Simulation summary

PBEsol+DMFT predicts that NiAu$_2$Zn$_2$ in C2/m has a largest lasting moment of a d shell in the paramagnet of 0.116 μB, a largest instantaneous moment of a d shell of 0.933 μB and a mass enhancement of the quasiparticles of 1.313.
PBEsol+DMFT gives NbFe$_2$In (1 1 0) in Fm-3m (film thickness 4.3 Å) a largest lasting moment of a d shell in the paramagnet of 1.282 μB, a largest instantaneous moment of a d shell of 2.151 μB and a mass enhancement of the quasiparticles of 2.698.
PBEsol+DMFT predicts that an oxygen-for-nitrogen substitution (ON) (site 1 of 3) in TaNb$_6$C$_2$N$_5$ in P-6m2 (20% O-doped) has a largest lasting moment of a d shell in the paramagnet of 0.105 μB and a largest instantaneous moment of a d shell of 1.624 μB.
PBEsol+DMFT gives Mn2FeWO6 in R3 a largest lasting moment of a d shell in the paramagnet of 4.814 μB and a largest instantaneous moment of a d shell of 4.833 μB.
PBEsol+DMFT gives MnFe$_4$ in P-1 a largest lasting moment of a d shell in the paramagnet of 1.684 μB and a largest instantaneous moment of a d shell of 2.549 μB.
PBEsol+DMFT gives a neutral nickel vacancy (VNi) in FeCoNi$_2$ in P4/mmm (32-atom host supercell) a largest lasting moment of a d shell in the paramagnet of 2.440 μB and a largest instantaneous moment of a d shell of 2.703 μB.
PBEsol+DMFT gives neutral chromium on the calcium site (CrCa) in Ca$_2$CrTaO$_6$ in C2/m (40-atom host supercell) (remark: not the ground state) a largest lasting moment of a d shell in the paramagnet of 3.893 μB and a largest instantaneous moment of a d shell of 3.949 μB.
PBEsol+DMFT gives an antimony-for-tin substitution (SbSn) in Ru$_4$Zn$_2$SnGe in P4/mmm (1/4 substitution) a largest lasting moment of a d shell in the paramagnet of 0.171 μB and a largest instantaneous moment of a d shell of 1.430 μB.
PBEsol+DMFT gives cubic rubidium nickel fluoride a largest lasting moment of a d shell in the paramagnet of 1.933 μB and a largest instantaneous moment of a d shell of 1.950 μB.
PBEsol+DMFT predicts that Zn substituting for Ag in AgCo2GaF8 in Cmmm (1 in 4) (remark: not the ground state) has a largest lasting moment of a d shell in the paramagnet of 2.954 μB and a largest instantaneous moment of a d shell of 2.963 μB.
PBEsol+DMFT gives a tin-for-titanium substitution (SnTi) (site 1 of 3) in Ti$_3$CrCN$_3$ in R3m (16.7% Sn-doped) a largest lasting moment of a d shell in the paramagnet of 2.359 μB and a largest instantaneous moment of a d shell of 2.719 μB.
PBEsol+DMFT predicts that CoRuPt₂Ni₃ in Imm2 has a largest lasting moment of a d shell in the paramagnet of 1.276 μB, a largest instantaneous moment of a d shell of 1.774 μB and a mass enhancement of the quasiparticles of 2.361.
PBEsol+DMFT predicts that a bismuth-for-cobalt substitution (BiCo) in Heusler Co$_2$MnGa in Fm-3m (1/16 substitution) has a largest lasting moment of a d shell in the paramagnet of 3.414 μB and a largest instantaneous moment of a d shell of 3.600 μB.
PBEsol+DMFT predicts that TiMnO4 in P2/c (remark: not the ground state) has a largest lasting moment of a d shell in the paramagnet of 2.924 μB and a largest instantaneous moment of a d shell of 3.124 μB.
PBEsol+DMFT predicts that HfTiV2N4 in R3m has a largest lasting moment of a d shell in the paramagnet of 0.836 μB, a largest instantaneous moment of a d shell of 1.935 μB and a mass enhancement of the quasiparticles of 1.885.
PBEsol+DMFT gives alpha-iron disilicide (1 0 1) (film thickness 4.8 Å) a largest lasting moment of a d shell in the paramagnet of 0.246 μB, a largest instantaneous moment of a d shell of 1.662 μB and a mass enhancement of the quasiparticles of 1.342.
PBEsol+DMFT gives Co8Al7W in I4/mmm (close pair) a largest lasting moment of a d shell in the paramagnet of 0.319 μB and a largest instantaneous moment of a d shell of 1.399 μB.
PBEsol+DMFT gives pyrite-type ruthenium dioxide a largest lasting moment of a d shell in the paramagnet of 0.535 μB and a largest instantaneous moment of a d shell of 1.678 μB.
PBEsol+DMFT gives Br substituting for Se (site 2 of 2) in Ca5MnSe6 in C2/m (1 in 18) a largest lasting moment of a d shell in the paramagnet of 4.868 μB and a largest instantaneous moment of a d shell of 4.882 μB.
PBEsol+DMFT predicts that Al substituting for Fe (16-fold site) in HfFe5 in F-43m (1 in 20) has a largest lasting moment of a d shell in the paramagnet of 2.451 μB and a largest instantaneous moment of a d shell of 2.713 μB.
PBEsol+DMFT gives FeCoAl$_2$ in P4/mmm a largest lasting moment of a d shell in the paramagnet of 0.516 μB and a largest instantaneous moment of a d shell of 1.698 μB.
PBEsol+DMFT gives a chromium-for-platinum substitution (CrPt) in PtN$_2$ (platinum pernitride) in Pa-3 (1/8 substitution) a largest lasting moment of a d shell in the paramagnet of 3.104 μB and a largest instantaneous moment of a d shell of 3.313 μB.
PBEsol+DMFT predicts that Fe$_3$Pt$_2$Pd (0 0 1) in P2/m (film thickness 6.5 Å) has a largest lasting moment of a d shell in the paramagnet of 2.850 μB and a largest instantaneous moment of a d shell of 2.983 μB.
PBEsol+DMFT predicts that V substituting for Fe (8-fold site) in Fe5Si3 in P63/mcm (1 in 20) has a largest lasting moment of a d shell in the paramagnet of 1.101 μB and a largest instantaneous moment of a d shell of 2.007 μB.
PBEsol+DMFT gives a neutral Ge vacancy in CrRuFeGe in R3m (32-atom cell) a largest lasting moment of a d shell in the paramagnet of 2.301 μB and a largest instantaneous moment of a d shell of 2.822 μB.
PBEsol+DMFT predicts that an iron-for-copper substitution (FeCu) in TaCo$_4$Cu in F-43m (1/4 substitution) has a largest lasting moment of a d shell in the paramagnet of 2.616 μB and a largest instantaneous moment of a d shell of 2.816 μB.
PBEsol+DMFT predicts that FeAl$_6$ in Cmcm has a largest lasting moment of a d shell in the paramagnet of 0.086 μB and a largest instantaneous moment of a d shell of 1.627 μB.
PBEsol+DMFT predicts that Fe2CoPtNi8 in P2/m has a largest lasting moment of a d shell in the paramagnet of 2.466 μB and a largest instantaneous moment of a d shell of 2.715 μB.
PBEsol+DMFT predicts that a germanium-for-gold substitution (GeAu) in TiAu$_2$ in I4/mmm (1/18 substitution) has a largest lasting moment of a d shell in the paramagnet of 0.654 μB and a largest instantaneous moment of a d shell of 1.714 μB.
PBEsol+DMFT gives K$_2$PdS$_2$ (1 0 0) in Immm (film thickness 5.4 Å) a largest lasting moment of a d shell in the paramagnet of 0.229 μB and a largest instantaneous moment of a d shell of 0.736 μB.
PBEsol+DMFT gives a neutral lanthanum vacancy (VLa) in LiLa$_2$FeO$_6$ in R-3 (40-atom host supercell) (remark: not the ground state) a largest lasting moment of a d shell in the paramagnet of 2.743 μB and a largest instantaneous moment of a d shell of 3.037 μB.
PBEsol+DMFT predicts that a neutral Cl interstitial in RbGeVCl6 in P312 (27-atom cell) has a largest lasting moment of a d shell in the paramagnet of 1.835 μB and a largest instantaneous moment of a d shell of 2.159 μB.